* Mo [Im-3m, No. 229], interstitial N paired with Si substituting for Mo, 108-site supercell, 1.76 Å apart, sharing no host neighbours, N beside 5 Mo: r2SCAN meta-GGA (remark: not checked against measurements; the interaction reaches far, so further shells and periodic images may matter) pair binding energy (positive when binding is favorable) 0.710 eV
* Ir [Fm-3m, No. 225], interstitial N paired with Cu substituting for Ir, 108-site supercell, 3.20 Å apart, sharing 2 host neighbours, N beside 4 Ir: r2SCAN meta-GGA (remark: not checked against measurements) pair binding energy (positive when binding is favorable) 0.090 eV
* Cu [Fm-3m, No. 225], Ni_Cu–P_Cu defect pair, 108-site supercell, 3.61 Å apart, on lattice sites 3.57 Å apart, sharing 4 host neighbours: r2SCAN meta-GGA (remark: this method missed its lab check on indium's pairs in Cu and Ag; may not be converged with the k-mesh) pair binding energy (positive when binding is favorable) -0.033 eV